First-principles data

1. InGa3AlAs5 [Imm2]: GGA-PBEsol formation energy -0.30 eV per atom
2. WC-type TaC [P-6m2]: GGA-PBEsol mean density of states in a window of roughly ±0.2 eV centred on EF 0.810 states/eV per atom, average electron speed at the Fermi level 3.758 10⁵ m/s
3. Cu2InAlO4 [R-3m, #166], (11-20) facet, 7.7 Å slab: GGA-PBEsol theoretical minimum direct energy gap 0.318 eV
4. Ge2STe [Cm], C substituting for Ge (site 1 of 2), 1 in 18: GGA-PBEsol ΔE_sub 4.25 eV